## Sc2LiCuO4 (R-3m), 1 + 1 superlattice
DFT-LDA results
remark: doubtful
hole eff. mass (directional harmonic avg.): 8.454 mₑ

## magnesite (magnesium carbonate), -1.5% biaxial strain in the (0001) plane
DFT (PBEsol) results
hole eff. mass (directional harmonic avg.): 2.819 mₑ
strain energy per atom: 4.134 meV/atom
⟨σ∥⟩ (tension positive): -4.495 GPa

## Sc2AlGaN4 (C2/m)
DFT (PBEsol) results
hole eff. mass (directional harmonic avg.): 0.597 mₑ
G_Hill: 133.5 GPa
Young's modulus E in the Hill approximation: 334.7 GPa
Poisson's ratio (Voigt–Reuss–Hill average): 0.253
polycrystalline longitudinal elastic wave velocity vl: 8.958 km s⁻¹

## Cs2AlCl5 (I4mm)
DFT (r2SCAN) results
remark: doubtful
hole eff. mass (directional harmonic avg.): 3.116 mₑ